titanium vanadium oxide (TiVO4) (P21/m), biaxially strained by -3% in the (100) plane by GGA-PBE (remark: doubtful: the cells may differ in a second way, such as a distortion that only some of them made, so their differences needn't come from the stated change) -> mass density 2.918 g cm⁻³, mean NN distance 1.786 Å, shortest V–neighbor distance in the first coordination shell 1.698 Å, longest V bond length in the first coordination shell 1.934 Å, strain along the (100) plane normal -0.033 %
Fe2Co5Cu3 intermetallic (P3m1) by GGA-PBEsol -> mass density 9.206 g cm⁻³, mean NN distance 2.439 Å, cell parameter a 2.466 Å, length of lattice vector c 20.44 Å, avg. NN distance at the Cu site (12 neighbors) 2.500 Å
HfZr3Si8 (Amm2) by GGA-PBE -> mass density 5.610 g cm⁻³, mean NN distance 2.580 Å, cell parameter a 7.352 Å, cell length b 3.700 Å, length of lattice vector c 14.73 Å, avg. NN distance at the Zr site (10 neighbors) 2.813 Å
platinum molybdenum sulfide (PtMoS4) (P-3m1) by rev-vdW-DF2 -> mass density 6.340 g cm⁻³, mean NN distance 2.414 Å, cell parameter a 3.414 Å, length of lattice vector c 10.88 Å, avg. NN distance at the S site (3 neighbors) 2.414 Å